First-principles data

Crystal & Case & Method & Remark & Result \\
\hline
Ag_2/m-HfO$_2$($\bar{1}$11) with 2.3 terminal OH/nm² and 2.3 bridging OH/nm² & lowest form found, unreacted with the surface & rev-vdW-DF2 & the same calculation in r2SCAN+rVV10 missed its lab check & energy released per atom when isolated adatoms aggregate into the cluster (positive if exothermic) 0.90 eV; detachment energy of one atom to an isolated adatom 1.80 eV; energy per atom relative to the bulk metal 1.25 eV; average energy per atom needed to remove all atoms of the cluster from the surface to vacuum as free atoms 1.52 eV \\
2-atom Ti cluster on the clean buckled-dimer Si(100)-p(2×2) surface & lowest form found, unreacted with the surface & rev-vdW-DF2 & the same calculation in r2SCAN+rVV10 missed its lab check; may include a change of the surface itself; an atom lies within the surface; the intact adatom is only metastable; rests on an intact structure that is metastable against reacting with the surface; the flat form isn't level & energy released per atom when isolated adatoms aggregate into the cluster (positive if exothermic) -0.50 eV; detachment energy of one atom to an isolated adatom -1.00 eV \\
a 6-atom Ni cluster on α-cristobalite SiO2(101) with 2.4 OSiMe3 and 2.4 OH per nm² & lowest form found, unreacted with the surface & DFT (PBEsol) & the same calculation in r2SCAN+rVV10 missed its lab check; may include a change of the surface itself; an atom lies within the surface; includes the cost of raising sunken adatoms to the surface; rests on an intact structure that is metastable against reacting with the surface & energy released per atom when isolated adatoms aggregate into the cluster (positive if exothermic) 0.91 eV; detachment energy of one atom to an isolated adatom 1.55 eV \\
Pd_6 on clean distorted-cubic TaN(100) & lowest form found, unreacted with the surface & RPBE & the same calculation in r2SCAN+rVV10 missed its lab check; rests on an intact structure that is metastable against reacting with the surface; a soft, vacancy-free slab, unlike the real crystal & energy released per atom when isolated adatoms aggregate into the cluster (positive if exothermic) 0.54 eV; detachment energy of one atom to an isolated adatom 0.73 eV; average energy per atom needed to remove all atoms of the cluster from the surface to vacuum as free atoms 2.94 eV; ΔE of fission into supported clusters of size 4 and 2 1.61 eV; ΔE of fission into supported clusters of size 3 and 3 1.78 eV \\